protolytic equilibrium [Zr(C2O4)2(H2O)4] ⇌ [Zr(C2O4)2(OH)(H2O)3]⁻ + H⁺ in aqueous medium, ligand, in any protonation state: oxalate by PBE0-D3(BJ)/SMD//B3LYP-D4 with no outer waters and a literature proton hydration energy (remark: the same calculation in ωB97M-V/SMD missed its lab check; the method's mean absolute error on like measurements is 4.1 log units) => dissociation constant (pKa, 25 °C) 2.3
In-Zn-O in the amorphous phase (In:Zn at. ratio 1:5), Zn atom (bonded to 4 O at 1.90 to 2.16 Å), quenched structure 3, no defects by LAK on r2SCAN geometries (remark: such values missed their lab check; a learned potential made the glass) => ⁶⁷Zn quadrupolar coupling constant C_Q 26.2 MHz
Ta(NtBu)(NEt2)3 adsorbed on Si0.5Ge0.5(100)-(2×1), with one Cl on each dimer atom, adsorbed without dissociation, 0.41/nm² by r2SCAN+rVV10 (remark: the gap nearly closes, so it's sensitive to the cell and method; one random arrangement of the alloy) => closest-contact distance between adsorbate H and surface Cl atoms not bonded to each other 2.79 angstrom
AlSb (F-43m) with C replacing 1.56% of the Al atoms (2.7×10²⁰ cm⁻³), periodic dopant array, charge state q = 0, cell fixed to the undoped r2SCAN+rVV10 lattice, no SOC by LAK on r2SCAN geometries (remark: not checked against measurements) => lowest majority-spin CBM sublevel shift (doped minus undoped) -0.019 eV, spectral weight carried by the lowest component of the split majority-spin conduction band edge 82 %, doping-induced shift of the second-lowest sublevel of the split conduction band edge (majority spin) 0.125 eV, majority-spin weight of the second-lowest level split from the CBM 13 %
Al in Fm-3m, Mn–Mn solute pair (both atoms on Al lattice sites), 108-site supercell, 3.96 Å apart on lattice sites 3.99 Å apart, 4 shared host neighbours, parallel moments by RPBE on rescaled r2SCAN geometries (remark: the same calculation in r2SCAN missed its lab check on indium's pairs in Cu and Ag; may not be converged with the k-mesh) => binding energy E_b (positive values indicate an attractive interaction) 0.023 eV
product adduct of the vapor-phase abstraction step RuH2(PF3)4 + OH → RuH(PF3)4 + H2O, doublet spin state by ωB97X-D3(BJ) => d(Ru–H) for the bond broken by the reaction 4.36 angstrom, Mayer bond order for the ruthenium–hydrogen bond that undergoes cleavage in the reaction 0.00, d(O–H) for the bond formed by the reaction 0.96 angstrom, Mayer bond order for the oxygen–hydrogen bond established in the course of the reaction 0.99
HF2⁻-induced splitting of Ge(OH)3-OGe(OH)3 (GeO2 model cluster) at its Ge–O bond under aqueous conditions, no additional explicit waters, 1 M etchant, associative pathway by ωB97M-V/C-PCM//B3LYP-D4 (remark: this method missed its lab check; with so few waters the separated reactants lie too high, so the etchant seems too reactive) => ΔG_RC relative to isolated reactants (T = 25 °C) -18.1 kJ/mol, Gibbs energy of activation Δ‡G for TS1 measured from the isolated reactants (formation of the Ge-F bond, 25 °C) -10.6 kJ/mol, Gibbs free energy change for forming the intermediate adduct from the separated reactants at 25 °C -24.2 kJ/mol, free energy of the product complex with respect to the isolated reactants at 25 °C -44.6 kJ/mol
O vacancy with added N near the Al2SiO5/GaN(0001) interface, GaN(0001)/a-Al2SiO5, Ga face, interface 1, distance 0.8 Å into a-Al2SiO5 by DFT (r2SCAN) (remark: one site in one model; a lower structure may be missing; not checked against measurements) => passivation reaction energy relative to N2 molecules, with the Fermi level at GaN midgap (negative if exothermic) 1.29 eV, passivation reaction energy (negative if exothermic) from NH3, releasing 3/2 H2, Fermi level at mid-gap of GaN 2.28 eV
ZnO, nearest-neighbor Na_Zn–V_O pair, charge 0, spin 1/2, about Cs symmetry, nucleus: O with 4 Zn at 1.93 to 1.99 Å, 1.93 Å from the atom with the most spin, mean of 2 alike by r2SCAN on HSE06 geometries (remark: this charge is never the stable one) => ¹⁷O quadrupole coupling constant -0.65 MHz, integrated spin magnetization in the atom's Voronoi volume 0.035 electrons
H2O2* → 2 OH* on C6H6-precovered Mo(110) (1.7 C6H6/nm²), cell cross-section 1.75 nm^2 by optB88-vdW//rev-vdW-DF2 (remark: the same calculation in rev-vdW-DF2 missed its lab check on clean surfaces' barriers; no saddle, as the path falls straight to the products; a reactant or product has no intact minimum) => E_max(proposed path) − E(separately adsorbed products) 5.09 eV, apparent activation energy along the proposed path, relative to the reactant in the gas phase -1.00 eV
In-Ga-O in the amorphous phase (In:Ga at. ratio 2:1), nearest metal to an H on metal at an O vacancy holding two H (charge +2) by LAK ΔSCF on r2SCAN geometries (remark: not checked against measurements; a learned potential made the glass; without the cell's charged background, about 0.2 eV higher per unit of positive charge; some sites include a lasting rearrangement of the glass) => mean Ga 2p core-level binding-energy shift over 5 Ga sites (relative to the Ga mean in the defect-free film) 0.30 eV, ΔE_B(Ga 2p) relative to the Ga average in the defect-free film (minimum of 5 Ga sites) 0.01 eV, Ga 2p BE shift vs. the defect-free film's Ga mean (highest of 5 sites occupied by Ga) 0.56 eV
amorphous InGaZnO4 slab bearing 6.9 OH per square nanometer of surface, band of the umbrella of CH3 bonded to C (mixed with the wag of CH2 bonded to C and N; 2 modes per cell) at the reacting site before the step O-H* + O-SiH2(NEt2)* → (O)2SiH2* + HNEt2 (earlier: SiH2(NEt2)2 binds at O-H and loses NEt2 as HNEt2), supercell cross-section 1.2 nm² by r2SCAN+rVV10 (remark: one small patch, and a learned potential made the glass) => participation of the named motion in the band 79 %
the gas-phase protolysis Al(C2H5)F2 + HF → AlF3 + C2H6 by ωB97X-D3(BJ) => R_Al–C (reacting bond in reactant 1) 1.93 angstrom, MBO(Al–C) for the reacting bond in the first reactant 1.09, Hirshfeld partial charge on the Al atom of the first reactant 0.72 e, bond distance d(H–F) (reactant 2, reacting bond) 0.93 angstrom, Mayer bond order of the reacting H-F bond in the second reactant 0.97
bare m-HfO2(001) surface, F atom (bonded to Xe) of intact adsorbed XeF2, θ = 0.95 nm⁻² by r2SCAN ΔSCF on r2SCAN+rVV10 geometries (remark: not checked against measurements; the surface is metastable, as it has a lower form; at best metastable, as a reacted form is lower) => ΔBE_initial(F 1s) vs. F bonded to Xe in XeF2(g) 1.30 eV
gaseous MoOCl(NEtMe), name: chloro(ethylmethylamido)oxomolybdenum by G0W0@ωB97X-D3(BJ)//ωB97X-D3(BJ) (remark: not checked against measurements; a ground state's spin is unsure) => ionisation energy of occupied level 7, counted from the highest, degenerate levels grouped 11.5 eV, ionisation energy of occupied level 8, counted from the highest, degenerate levels grouped 11.6 eV, ionisation energy of occupied level 9, counted from the highest, degenerate levels grouped 11.9 eV, ionisation energy of occupied level 10, counted from the highest, degenerate levels grouped 12.6 eV, ionisation energy of occupied level 11, counted from the highest, degenerate levels grouped 13.1 eV, ionisation energy of occupied level 12, counted from the highest, degenerate levels grouped 13.2 eV
reaction Hf(NH2)CpCl2* → HfCp(NH)Cl2* + H* on Hf/N-terminated HfN(100) by r2SCAN+rVV10//rev-vdW-DF2 (remark: this method puts whole depositions too far uphill) => reaction energy for separately adsorbed reactants and products -0.27 eV
β-Si3N4(0001) terminated with 6.0 NH2 and 6.0 NH groups per nm², reaction N-Zr(NH2)2(NMe2)* + NH3 → N-Zr(NH2)3* + HNMe2 (co-reactant's ligand exchange; following N-H* + Zr(NMe2)4 → N-Zr(NMe2)3* + HNMe2 and then N-Zr(NMe2)3* + NH3 → N-Zr(NH2)(NMe2)2* + HNMe2 and then N-Zr(NH2)(NMe2)2* + NH3 → N-Zr(NH2)2(NMe2)* + HNMe2; the grafted Zr is bonded to one N, one NH and one NH2 of the surface), slab area 1.50 nm² per cell by rev-vdW-DF2//r2SCAN+rVV10 (remark: r2SCAN+rVV10 missed its lab check on barriers) => activation energy from the adsorbed state 0.84 eV, TS energy relative to isolated reactants 0.16 eV, reverse activation energy relative to the adsorbed products 0.38 eV, overall kinetic barrier (largest E_later − E_earlier over all pairs of states, counting desorption) 0.92 eV
zinc-blende ZnSe in F-43m, N on Se's site next to a vacancy of Se, charge +1, Cs symmetry by PBEsol at r2SCAN's lattice (remark: the structure may be metastable in r2SCAN) => ⟨d(N–Zn)⟩ (defect N, 4 neighbors, 64-site cell, 1 k-point) 1.956 angstrom
Ga-Zn-O in the amorphous phase (Ga:Zn at. ratio 5:1), Ga atom (neighbours O at 1.90, 1.91, 1.95, 1.96 and 1.98 Å; nearest metal Ga at 2.81 Å; 2.91 Å from the defect) at an O vacancy holding one H (charge 0; as H on metal; the missing O was bonded to 3 Ga; nearest metals Ga at 1.5 Å, Ga at 2.9 Å, Ga at 3.1 Å, Ga at 3.2 Å and Ga at 3.3 Å) by HSE06 on r2SCAN geometries (remark: a learned potential made the glass; this form is never the stable one in HSE06) => l = 0 component of the spin population in the atom's PAW augmentation sphere 0.005 electrons, on-site p spin magnetisation within the PAW radius 0.005 electrons, d-orbital spin population in the atom's PAW sphere 0.001 electrons
non-crystalline In–Ga–Zn oxide with [In]:[Ga]:[Zn] = 1:3:6, O atom (bonded to 1 In and 3 Zn; 3.46 Å from the defect) at an O vacancy with one H 2.3 Å away (charge -1; as H on metal; the missing O was bonded to 1 Ga and 3 Zn; the metals nearest to the vacant site are Ga at 1.5 Å, Zn at 1.7 Å, Zn at 1.7 Å, Zn at 2.6 Å and In at 3.4 Å) by DFT (r2SCAN) (remark: not checked against measurements; a learned potential made the glass; metals trap two of the electrons, and in HSE06 such forms are almost never as stable as charge +1; without the cell's charged background, about 0.2 eV higher per unit of positive charge; with the core hole its sign may differ) => O 1s BE shift (initial state only) vs. mean O BE of the defect-free film -0.31 eV, initial-state ΔBE(O 1s) vs. the same atom without the defect -0.01 eV
non-crystalline In–Ga–Zn oxide with [In]:[Ga]:[Zn] = 2:1:1, O atom (bonded to 4 In; 2.78 Å from the defect) at an O vacancy (charge +2; the missing O was bonded to 3 In and 1 Zn; nearest metals In at 2.2 Å, In at 2.4 Å, In at 2.4 Å, Zn at 2.9 Å and Ga at 3.5 Å) by DFT (r2SCAN) (remark: such values missed their lab check; a learned potential made the glass; includes a lasting rearrangement of the glass) => electric quadrupole coupling constant C_Q of the O-17 nucleus -3.02 MHz, quadrupolar asymmetry 0.71
bare (-111) surface of monoclinic ZrO2, gain peak (mostly the antisymmetric deformation of CH3 bonded to N; the lower in wavenumber of 2 such) in the infrared difference spectrum (after less before, reacting groups only, field normal to the surface, 20 cm-1 line width) of the step SiMe3(NMe2) → SiMe3* + NMe2*, supercell cross-section 1.3 nm² by r2SCAN+rVV10 (remark: such values missed their lab check in r2SCAN+rVV10; the product may have lower forms) => harmonic frequency ω 1509 cm⁻¹
clean RuAl(110) surface, ordered monolayer of the phosphonic acid C7H9O3P (R-PO(OH)2 → RPO3H* + ½ H2, R = benzyl), 3.19 molecules/nm², 2 per cell by rev-vdW-DF2 (remark: not checked against measurements; r2SCAN+rVV10's magnetism here may be an artefact) => SAM formation energy per molecule vs the unfunctionalized surface and gas-phase precursor (negative if exothermic) -2.38 eV, energy change per unit area on reaction of the gas with the uncoated surface (negative if energy is released) -7.6 eV/nm², work function Φ of the uncoated substrate 4.96 eV
non-crystalline In–Ga–Zn oxide with [In]:[Ga]:[Zn] = 1:4:1, O atom (bonded to 3 Ga; 3.41 Å from the defect) at an O vacancy holding one H (charge -1; as H on metal; the missing O was bonded to 3 Ga; nearest metals Ga at 1.7 Å, Ga at 1.7 Å, Ga at 1.7 Å, Ga at 3.5 Å and Ga at 3.7 Å) by LAK on r2SCAN geometries (remark: such values missed their lab check; a learned potential made the glass; metals trap two of the electrons, and in HSE06 such forms are almost never as stable as charge +1) => electric quadrupole coupling constant C_Q of the O-17 nucleus -4.09 MHz